Simulation summary

Hf2Ni7 in C2/m
functional: DFT-r2SCAN
remark: metallic, and in good metals electrons carry most of the heat
bulk/shear modulus ratio: 2.43
v_l: 5.31 km/s
transverse sound velocity: 2.74 km/s
average elastic wave velocity v_m: 3.07 km/s
θ_Debye: 394 K
glass limit of κ_lat: 1.1 W m-1 K-1

rhombohedral Ag3BiTe3 in R-3, No. 148
functional: r2SCAN+rVV10
bulk/shear modulus ratio: 2.58
v_l: 2.74 km/s
transverse sound velocity: 1.39 km/s
average elastic wave velocity v_m: 1.55 km/s
θ_Debye: 153 K
glass limit of κ_lat: 0.33 W m-1 K-1

Sc2Mn12Si7 in P-6
functional: DFT-r2SCAN
remark: metallic, and in good metals electrons carry most of the heat
bulk/shear modulus ratio: 1.30
v_l: 5.78 km/s
transverse sound velocity: 3.56 km/s
average elastic wave velocity v_m: 3.93 km/s
θ_Debye: 485 K
glass limit of κ_lat: 1.2 W m-1 K-1

triclinic BaPd(IO3)4 in P1, No. 1
functional: DFT-r2SCAN
bulk/shear modulus ratio: 1.27
v_l: 2.99 km/s
transverse sound velocity: 1.85 km/s
average elastic wave velocity v_m: 2.04 km/s
θ_Debye: 237 K
glass limit of κ_lat: 0.57 W m-1 K-1

tetragonal ordered RuGa0.2Al0.8 in P4/mmm, No. 123
functional: DFT-r2SCAN
remark: metallic, and in good metals electrons carry most of the heat
bulk/shear modulus ratio: 1.94
v_l: 6.65 km/s
transverse sound velocity: 3.68 km/s
average elastic wave velocity v_m: 4.10 km/s
θ_Debye: 515 K
glass limit of κ_lat: 1.4 W m-1 K-1

TaMoRhPt in Pmmm
functional: DFT-r2SCAN
remark: metallic, and in good metals electrons carry most of the heat
bulk/shear modulus ratio: 1.92
v_l: 5.50 km/s
transverse sound velocity: 3.05 km/s
average elastic wave velocity v_m: 3.40 km/s
θ_Debye: 408 K
glass limit of κ_lat: 1.0 W m-1 K-1

tetragonal Th3Al2 in P4/mbm, No. 127
functional: DFT-r2SCAN
remark: metallic, and in good metals electrons carry most of the heat
bulk/shear modulus ratio: 1.85
v_l: 3.55 km/s
transverse sound velocity: 1.99 km/s
average elastic wave velocity v_m: 2.21 km/s
θ_Debye: 218 K
glass limit of κ_lat: 0.46 W m-1 K-1

1T-ZrS2 in P-3m1, No. 164
functional: r2SCAN+rVV10
bulk/shear modulus ratio: 1.46
v_l: 4.37 km/s
transverse sound velocity: 2.61 km/s
average elastic wave velocity v_m: 2.89 km/s
θ_Debye: 303 K
glass limit of κ_lat: 0.66 W m-1 K-1

Hf2TiPd4As4 in Pm
functional: DFT-r2SCAN
remark: metallic, and in good metals electrons carry most of the heat
bulk/shear modulus ratio: 2.47
v_l: 4.66 km/s
transverse sound velocity: 2.39 km/s
average elastic wave velocity v_m: 2.68 km/s
θ_Debye: 307 K
glass limit of κ_lat: 0.78 W m-1 K-1

VPd4Zn in P4/mmm
functional: DFT-r2SCAN
remark: metallic, and in good metals electrons carry most of the heat
bulk/shear modulus ratio: 2.97
v_l: 4.83 km/s
transverse sound velocity: 2.33 km/s
average elastic wave velocity v_m: 2.62 km/s
θ_Debye: 320 K
glass limit of κ_lat: 0.89 W m-1 K-1

monoclinic Y6As3P2Te in C2/m, No. 12
functional: DFT-r2SCAN
remark: metallic, and in good metals electrons carry most of the heat
bulk/shear modulus ratio: 1.44
v_l: 5.47 km/s
transverse sound velocity: 3.28 km/s
average elastic wave velocity v_m: 3.63 km/s
θ_Debye: 371 K
glass limit of κ_lat: 0.79 W m-1 K-1

cubic Mg5Pd10Si16 in F-43m, No. 216
functional: DFT-r2SCAN
remark: metallic, and in good metals electrons carry most of the heat
bulk/shear modulus ratio: 1.89
v_l: 6.24 km/s
transverse sound velocity: 3.47 km/s
average elastic wave velocity v_m: 3.86 km/s
θ_Debye: 456 K
glass limit of κ_lat: 1.2 W m-1 K-1

tetragonal LaTiIr in P4/nmm, No. 129
functional: DFT-r2SCAN
remark: metallic, and in good metals electrons carry most of the heat
bulk/shear modulus ratio: 5.82
v_l: 3.66 km/s
transverse sound velocity: 1.37 km/s
average elastic wave velocity v_m: 1.55 km/s
θ_Debye: 164 K
glass limit of κ_lat: 0.45 W m-1 K-1

orthorhombic Mg2Pd2Ga in Immm, No. 71
functional: DFT-r2SCAN
remark: metallic, and in good metals electrons carry most of the heat
bulk/shear modulus ratio: 2.96
v_l: 4.60 km/s
transverse sound velocity: 2.22 km/s
average elastic wave velocity v_m: 2.49 km/s
θ_Debye: 287 K
glass limit of κ_lat: 0.75 W m-1 K-1

Sr16Cu8O23 in P-1
functional: DFT-r2SCAN
bulk/shear modulus ratio: 1.79
v_l: 5.73 km/s
transverse sound velocity: 3.24 km/s
average elastic wave velocity v_m: 3.60 km/s
θ_Debye: 437 K
glass limit of κ_lat: 1.1 W m-1 K-1

cubic AuCr2S4 in Fd-3m, No. 227
functional: DFT-r2SCAN
remark: metallic, and in good metals electrons carry most of the heat
bulk/shear modulus ratio: 3.87
v_l: 4.83 km/s
transverse sound velocity: 2.12 km/s
average elastic wave velocity v_m: 2.39 km/s
θ_Debye: 270 K
glass limit of κ_lat: 0.72 W m-1 K-1